DFT results

compound; space group; case; functional; minimum Br-N distance [Å]; minimum Br-Ta distance [Å]; Br–vacancy distance (vacancy on the nearest ideal Ta site) [Å]
TaN; P-62m; Br bound to the Ta vacancy, symmetry-distinct Ta site of lowest energy, 6 Br–N and 1 Br–Ta contacts; DFT-r2SCAN; 2.39; 2.40; 0.68